gas-phase reaction La(OMe)3 + NH3 → La(NH2)(OMe)2 + MeOH
functional: transition-state theory on PBE0-D3(BJ)//ωB97M-V
remark: not checked against measurements; the saddle lies below the separated products; the reactants first form a complex; the barrier from the reactants' complex may be much higher
log10 of the reaction frequency per molecule (s⁻¹) in 100 Pa of co-reactant at 200 °C: -1.5
log10 of the reaction frequency per molecule (s⁻¹) in 100 Pa of co-reactant at 300 °C: 0.2
log10 of the reaction frequency per molecule (s⁻¹) in 100 Pa of co-reactant at 400 °C: 1.4

gas-phase reaction AlMeCl2 + HF → AlFCl2 + CH4
functional: transition-state theory on PBE0-D3(BJ)
remark: not checked against measurements; the reactants first form a complex; the barrier from the reactants' complex may be much higher
log10 of the reaction frequency per molecule (s⁻¹) in 100 Pa of co-reactant at 200 °C: 4.5
log10 of the reaction frequency per molecule (s⁻¹) in 100 Pa of co-reactant at 300 °C: 4.1
log10 of the reaction frequency per molecule (s⁻¹) in 100 Pa of co-reactant at 400 °C: 3.9

gas-phase reaction Mo(thd)3 + NH3 → Mo(NH2)(thd)2 + Hthd, thd: 2,2,6,6-tetramethyl-3,5-heptanedionato
functional: transition-state theory on PBE0-D3(BJ)//ωB97M-V
remark: not checked against measurements; a lower saddle may have been missed; the barrier from the reactants' complex may be much higher
log10 of the reaction frequency per molecule (s⁻¹) in 100 Pa of co-reactant at 200 °C: -19.2
log10 of the reaction frequency per molecule (s⁻¹) in 100 Pa of co-reactant at 300 °C: -15.7
log10 of the reaction frequency per molecule (s⁻¹) in 100 Pa of co-reactant at 400 °C: -13.3

gas-phase reaction Mg(OMe)2 + NH3 → Mg(NH2)(OMe) + MeOH
functional: transition-state theory on ωB97M(2)//PBE0-D3(BJ)
remark: not checked against measurements; the saddle lies below the separated products; the reactants first form a complex; the barrier from the reactants' complex may be much higher
log10 of the reaction frequency per molecule (s⁻¹) in 100 Pa of co-reactant at 200 °C: 2.2
log10 of the reaction frequency per molecule (s⁻¹) in 100 Pa of co-reactant at 300 °C: 3.3
log10 of the reaction frequency per molecule (s⁻¹) in 100 Pa of co-reactant at 400 °C: 4.1